With r²SCAN, we obtain for Li3FeN2 in Ibam (at p = 4 GPa) a total magnetic moment per atom of 0.3 μB/atom. Calculations on HgSiNP in P3m1 (+0.75% [11-20] uniaxial strain) with PBE yield a ΔE vs. the undeformed cell of 0.323 meV per atom and a σ (uniaxial, tension positive) of 0.858 GPa. Calculations on ScInAl2As4 in P3m1 with PET-OMAD-S (machine-learned potential) yield a volume per atom of 25 Å³ per atom. Calculations on Ag2PdAl in F-43m with PBEsol (remark: doubtful) yield a DOS near EF (about ±0.2 eV) of 0.316 states/eV per atom, a mean carrier speed at the Fermi energy of 11.53 10⁵ m/s, an orientationally averaged unscreened plasma frequency of 8.584 eV and a product of resistivity and electron mean free path, averaged over directions of 7.858 10⁻¹⁶ Ω m². With GFN1-xTB (tight binding), we obtain for B2NP in P-3m1 a bulk modulus of 91 GPa. With PBEsol, we obtain for HfZrO4 in Pc ((001) biaxial strain, ε = -3%) (remark: doubtful) a me* of 1.96 m₀. Calculations on WMoO6 in Pmm2 ((001) biaxial strain, ε = +2.4%) with HSE06@PBE yield a theoretical Eg^dir of 2.163 eV. Calculations on CsRbI8 in Pc ((001) biaxial strain, ε = +1%) with PBE yield a volume per atom of 53 Å³ per atom.